1. HfSHBr, Nb atom occupying a Hf lattice site in a sheet, 1 in 9: DFT-LDA (remark: doubtful) work function Φ 5.21 eV
2. BaZn (Pm-3m), (110) surface, 11.3 Å film: r2SCAN meta-GGA work function Φ 2.48 eV
3. Co2NbMg, (110) thin film, about 9 Å thick, with Ir for the outermost Co: optB86b-vdW work function Φ 4.36 eV
4. Ni4PtFe4Mn (P4mm), (110) surface plane, 5.4 Å film: r2SCAN meta-GGA work function Φ 4.63 eV
5. YCaS2 (P6_3/mmc), (11-20) surface plane, 5.8 Å film: HSE06 hybrid DFT work function Φ 2.50 eV
6. GaCuHfSc (F-43m), (110) surface plane, 4.6 Å film: vdW-DF work function Φ 3.22 eV
7. Al4PtRh3 (P4/mmm), (110) surface plane, 10.4 Å film: HSE06 hybrid DFT work function Φ 4.81 eV
8. AgPt2Ru3 (Cm), (010) surface plane, 6.8 Å film: DFT (PBEsol) work function Φ 4.75 eV